Simulation summary

[r2SCAN-D4//ωB97X-D3(BJ)] reaction Ir(SiH3)(CO)2(g) + e⁻ → Ir(SiH3)(CO)⁺(g, rearranged) + CO(g) + 2e⁻ (remark: not checked against measurements): Eth (thermochemical, 0 K) = 10.02 eV
[B2GP-PLYP-D3(BJ)//ωB97X-D3(BJ)] gas-phase ion-pair formation e⁻ + SiHMeCl → SiHMe⁺ + Cl⁻ + e⁻ (remark: not checked against measurements): Eth (thermochemical, 0 K) = 8.46 eV
[B2GP-PLYP-D3(BJ)//ωB97X-D3(BJ)] dissociative electron ionisation of isolated RuF2(OH) (products: RuF2, OH⁺, 2 e⁻) (remark: not checked against measurements): Eth (thermochemical, 0 K) = 15.33 eV
[r2SCAN-D4//ωB97X-D3(BJ)] gas-phase dissociative electron attachment e⁻ + Fe(dmbd)(CO)2 → Fe(CO)2⁻ + dmbd, dmbd: 2,3-dimethylbutadiene (remark: not checked against measurements; a ground state's spin is unsure): Eth (thermochemical, 0 K) = 1.45 eV